Within HSE06, Mn on Ga's site in ZnInGaO4 [R3m] (remark: further charges may be stable) is found to have a zero-phonon line for electron capture in charge state +1 of 2.64 eV, a relaxation energy for electron capture in charge state +1 of 1.14 eV, a ⟨ħω⟩ (e⁻ capture, initial q = +1) of 79 meV, a lower bound on the Huang–Rhys factor S for electron capture in charge state +1 of 14.4, a classical electron capture barrier ΔEb (initial charge +1) of 0.50 eV and a PL peak position for radiative electron capture by the +1 charge state of 1.50 eV. Within HSE06, Te-site As in orthorhombic ZrGeTe₄ [Cmc2₁] (Wyck. 4a, frac. coords. 0 0.48 0.47) is found to have an acceptor ionization energy (0/−1) of 0.02 eV and a (0/−1) charge transition level below the CBM of 0.72 eV. Within r2SCAN+rVV10, Na8UO6 [R-3] is found to have an exfoliation energy per unit area of 39.6 meV Å⁻², an E_exf of 77 meV atom⁻¹, a rigid-layer exfoliation energy of 47.8 meV Å⁻², an exfoliation energy from a more stable stacking of 40.6 meV Å⁻² and a monolayer density of states at the Fermi level of 0.36 per eV per atom. Within HSE06, an alpha-SrCN₂(100) slab (top layer N, then C, from the bulk band edges) is found to have an EA of 0.7 eV. Within r2SCAN with HSE06 band edges, P-site C in orthorhombic AlSiP₃ [Pnma] (position 8d, fractional coordinates 0.11, 0.06, 0.61, growth limit with the lowest E_form for this defect) is found to have an E_form at the VBM (q = 0) of 2.40 eV and an E_form at the VBM (q = -1) of 2.42 eV. Y-site Ca in C-type Y₂O₃ was studied in HSE06 (remark: the host may rearrange around Ca_Y(+1)), where its total magnetic moment in charge state +1 equals 2 Bohr magnetons. Zn-site Mg complexed with Zn-site Sn in zincite (ZnO) was studied in HSE06, where its binding energy (isolated defects minus complex) for Fermi energy at the valence band edge equals -0.01 eV, its binding energy (isolated defects minus complex) for Fermi energy at mid-gap equals -0.01 eV, its binding energy (isolated defects minus complex) for Fermi energy at the conduction band edge equals -0.02 eV and its binding energy (isolated defects minus complex) for neutral defects equals -0.02 eV. a tetragonal Bi₂TmO₄Cl(001) slab [P4/mmm] (top layer half a plane of Cl, then Bi, from the bulk band edges) was studied in HSE06 (remark: 4f levels left out), where its EA equals 4.8 eV. Within HSE06, the (11-20) surface of Bi3ScO6 [R-3] (ending in Bi over O, from the bulk band edges) is found to have an EA of 1.8 eV. Within r2SCAN, a neutral In vacancy in orthorhombic InPd₂ [Pnma] (In-rich limit) is found to have a formation energy of 2.6 eV. Sc-site Zr in 3R-ScCuO₂ was studied in r2SCAN with HSE06 band edges (remark: further charges may be stable), where its (+1/−1) charge transition level above the VBM equals 2.70 eV and its (+1/−1) charge transition level below the CBM equals 0.90 eV. an orthorhombic Cd₄Te₃S(001) slab [Pmm2] (top layer half a plane of Cd, then TeS and, on the other side, top layer half a plane of Cd, then 2 Te) was studied in r2SCAN+rVV10, where its average surface energy equals 0.49 J/m2 and its isotropic part of the mean tensile surface stress equals 0.1 N/m. A Ga-on-As antisite defect complexed with a Ga-on-As antisite defect in ZB GaAs was studied in HSE06, where its binding energy (isolated defects minus complex) for Ga_As[+1] + Ga_As[+1] → (Ga_As–Ga_As)[+2] equals 0.61 eV, its binding energy (isolated defects minus complex) for Ga_As[0] + Ga_As[+1] → (Ga_As–Ga_As)[+1] equals 0.74 eV, its binding energy (isolated defects minus complex) for Ga_As[0] + Ga_As[0] → (Ga_As–Ga_As)[0] equals 0.73 eV, its binding energy (isolated defects minus complex) for Ga_As[−1] + Ga_As[0] → (Ga_As–Ga_As)[−1] equals 0.82 eV and its binding energy (isolated defects minus complex) for Ga_As[−1] + Ga_As[−1] → (Ga_As–Ga_As)[−2] equals 0.70 eV. Within r2SCAN, an orthorhombic Ga₂Ca₅N₄(100) slab [Cmce] (top layer Ga2Ca5N4, then Ga2Ca5N4) is found to have a workfunction of 2.5 eV. Se-site Br in monoclinic Mg₃TeSe₂ [Cc] (Wyck. 4a, frac. coords. 0.39 0.25 0.63) was studied in HSE06, where its (+1/0) charge transition level above the VBM equals 3.18 eV and its donor ionization energy (+1/0) equals 0.06 eV. An O-on-Se antisite defect in tetragonal CuYOSe [P4/nmm] was studied in r2SCAN with HSE06 band edges (remark: further charges may be stable), where its zero-phonon line for hole capture in charge state -2 equals 1.42 eV, its Franck–Condon relaxation energy on hole trapping by the -2 charge state equals 0.49 eV, its average vibrational quantum for hole capture by a center of charge -2 equals 22 meV, its HR factor S, lower limit (h⁺ capture, charge state -2) equals 22.4, its classical barrier for nonradiative hole capture in charge state -2 equals 0.45 eV and its emission peak energy for radiative hole capture in charge state -2 equals 0.93 eV.